With r²SCAN, we obtain for Ni4CsSb2 (No. 166) an average screening-induced shift of the nickel 2p3/2 level of -0.27 eV.